First-principles data

crystal & theory & remark & result \\
\hline
crystalline Ti3Nb on amorphous HfO2 with 4.5 O/nm² between them & r²SCAN & a learned potential made the glass & Φm,vac (separated metal slab) 4.169 eV; unrelaxed W_sep 3.775 J m-2 \\
amorphous Al₂O₃ covered by crystalline Nb, with 7 O/nm² at the interface & r²SCAN & a learned potential made the glass & Φm,vac (separated metal slab) 4.690 eV; unrelaxed W_sep 1.602 J m-2 \\
largely disordered AuCa on amorphous HfSiO4 with 2 O/nm² between them & r²SCAN & a learned potential made the glass & Φm,vac (separated metal slab) 2.785 eV; unrelaxed W_sep 2.446 J m-2 \\
amorphous ZrO₂ covered by InTa & r²SCAN & a learned potential made the glass & Φm,vac (separated metal slab) 4.193 eV; unrelaxed W_sep 0.785 J m-2 \\
amorphous ZrO₂ covered by largely disordered NiZr, with 7 O/nm² at the interface & r²SCAN & a learned potential made the glass & Φm,vac (separated metal slab) 3.992 eV \\
amorphous HfO₂ covered by crystalline W₃MoN₄, with 7 O/nm² at the interface & r²SCAN & a learned potential made the glass & Φm,vac (separated metal slab) 6.424 eV \\
amorphous ZrO₂ covered by crystalline Be & r²SCAN & a learned potential made the glass & Φm,vac (separated metal slab) 4.784 eV; unrelaxed W_sep 2.165 J m-2 \\
amorphous HfSiO₄ covered by largely disordered La & r²SCAN & a learned potential made the glass & Φm,vac (separated metal slab) 2.706 eV; unrelaxed W_sep 2.938 J m-2 \\
amorphous ZrO₂ covered by Zr₃Rh & r²SCAN & a learned potential made the glass & Φm,vac (separated metal slab) 3.424 eV; unrelaxed W_sep 3.764 J m-2 \\
amorphous ZrO₂ covered by Ba₃Tl & r²SCAN & a learned potential made the glass & Φm,vac (separated metal slab) 2.344 eV \\
amorphous ZrO₂ covered by crystalline NbTc, with 2 O/nm² at the interface & r²SCAN & a learned potential made the glass & Φm,vac (separated metal slab) 4.844 eV; unrelaxed W_sep 3.236 J m-2 \\
crystalline TaYN2 on amorphous ZrO2 & r²SCAN & a learned potential made the glass & Φm,vac (separated metal slab) 3.063 eV; unrelaxed W_sep 2.810 J m-2 \\